DFT results

compound  symmetry  system  functional  remark  result
gaseous Hf(EtCp)(NMe2)⁻  -  anion of: (dimethylamido)(ethylcyclopentadienyl)hafnium  ωB97M-V//ωB97X-D3(BJ)  -  ground-state multiplicity 2
bare Si(001)-2×1  -  band of the bend of GeH bonded to Ge and two Si (2 modes per cell) at the reacting site after the step SiH2Cl2(g) → SiHCl2* + H* (at the two atoms of one dimer (bare Ge and bare Ge)), cell area 2.4 nm²  r2SCAN+rVV10  the product may have lower forms  harmonic vibrational frequency of the band's lowest mode 551 1/cm; harmonic wave number of the uppermost mode in the band 570 1/cm
gaseous AgO⁻  -  anion of: silver monoxide  ωB97M-V//ωB97X-D3(BJ)  -  ground-state multiplicity 3
Si in place of one Cu atom 4.1 Å below the Cu(111) surface  -  -  RPBE on rescaled rev-vdW-DF2 geometries  the same calculation in rev-vdW-DF2 missed its lab check on pure metals  Si_Cu defect formation energy with chemical potentials from solid Si and solid Cu -0.23 eV
Sr-doped tetragonal (P42/nmc) HfO2 with Sr on 6.25% of cation sites and compensating vacancies on 3.12% of O sites  -  Hf30Sr2O62 SQS supercell, one configuration, matched to the polar phase's (111) plane at -2% biaxial strain, own lowest-energy orientation  GGA-PBEsol  not checked against measurements; the tetragonal cell is distorted, and is tetragonal only on average  minimum pseudocubic lattice parameter 5.077 angstrom; middle pseudocubic lattice parameter 5.083 angstrom; largest of the three pseudocubic cell lengths 5.164 angstrom
intermediate in the aqueous oxidation of the Si-Si bond of SiF2-Si on an edge of a ten-atom cage cut from silicon and capped with H, as on a (100) face (a cluster model of silicon) by peracetic acid  -  3 further explicit waters, etchant at 1 mol/L, multistep oxidation; at this point: adduct  B3LYP-D4/C-PCM  -  Si–Si(leaving group) distance 2.352 angstrom; Si–O bond distance (new bond) 1.881 angstrom; angle subtended at the central atom by the added group and the leaving group 94 degrees
O-vacancy defect near the interface of an amorphous HfO2 film on amorphous InGaZnO4  -  1.9 Å into the amorphous HfO2 from interface 1, total charge 0, reaction: the O vacancy + H2 → 2 H on its cations  r²SCAN  one path at one site in one model; only H's modes are counted; not checked against measurements  change in forward barrier height due to zero-point energy, for hydrogen -0.128 eV; zero-point energy correction to the forward activation energy, with deuterium -0.091 eV; ΔE_ZPE,rev (H) -0.155 eV; zero-point contribution to the barrier of the back reaction with deuterium -0.110 eV; ZPE correction to the reaction energy (H) 0.027 eV; ZPE correction to the reaction energy (D) 0.019 eV
Si (Fd-3m) with Sb on 1.56% of the Si sites (7.7×10²⁰ cm⁻³)  -  periodic array of neutral dopants, at the undoped r2SCAN lattice, no spin-orbit coupling  r²SCAN  not checked against measurements  cell volume times rms matrix element of the dopant potential between conduction states separated by 0.58 Å⁻¹ and lying 0.04 eV from the band edge 8 eV Å³
gas-phase reaction Fe(C4H6)(CO)3 → Fe(CO)3 + butadiene  -  C4H6: butadiene  a collision-limit estimate on PBE0-D3(BJ)  not checked against measurements  upper-bound log10 k(p→∞) at 200 °C, with k in s⁻¹ -3.6; upper-bound log10 k(p→∞) at 300 °C, with k in s⁻¹ 0.8; upper-bound log10 k(p→∞) at 400 °C, with k in s⁻¹ 3.8
gaseous Hf(OtBu)4⁺  -  doublet, cation of: tetrakis(tert-butoxo)hafnium  ωB97X-D3(BJ)  -  ZPE correction 13.703 eV
GaSb  F-43m  Al on Ga's site at the antiphase boundary on (110), charge 0, relative to its site in the bulk  PBEsol on rescaled r2SCAN geometries (VASP)  not checked against measurements  site energy ΔE with a coordination shell of 1 Ga and 3 Sb, 1.0 Å from the central plane of the planar defect 0.127 eV; site energy ΔE for 4-fold Sb coordination, 3.3 Å from the central plane of the planar defect 0.003 eV
gas-phase dissociative ionization e⁻ + Sn(tBu)(NMe2)3 → Sn(NMe2)3 + tBu⁺ + 2 e⁻  -  -  ωB97M-V//ωB97X-D3(BJ)  not checked against measurements  thermochemical threshold at 0 K 8.91 eV
hydroxylated α-Al2O3(0001), with 15.3 bridging OH per nm²  -  band of the symmetric C-H stretch of CH3 bonded to O (3 modes per cell) at the reacting site after the step O-H* + Hf(OMe)4 → O-Hf(OMe)3* + MeOH, 1.4 nm² cell  rev-vdW-DF2  the product may have lower forms  d_avg of the bonds involved in the stretching mode 1.109 angstrom
rutile TiO2  -  (001) film at -2% biaxial strain, space group P42/mnm, the ideal rutile cell's axes a ≤ b  GGA-PBEsol  not checked against measurements  unit cell parameter a 4.501 angstrom; b lattice parameter 4.501 angstrom; c 2.980 angstrom; volume per formula unit 30.19 Å3
Si(OSiH3)3-H + H3PO4(aq) (Si–H cleavage, Si native oxide cluster model)  -  with 3 extra explicit water molecules and 1 M etchant, via an associative route  LC-ωPBE-D3(BJ)/SMD//B3LYP-D4  this method missed its lab check  Gibbs energy change ΔG for forming the prereaction complex from the separated reactants at 25 °C 35.1 kJ/mol; free energy of the adduct intermediate relative to the isolated reactants at 25 °C 65.1 kJ/mol; relative Gibbs energy of TS2 (Si-H cleavage and H transfer, 25 °C, separated reactants = 0) 106.2 kJ/mol; Gibbs free energy change from the separated reactants to the product complex at 25 °C -68.3 kJ/mol
gaseous SiF2(NHtBu)  -  name: (tert-butylamido)difluorosilicon  ωB97M-V without VV10//ωB97X-D3(BJ)  -  magnitude of the dipole moment 3.25 D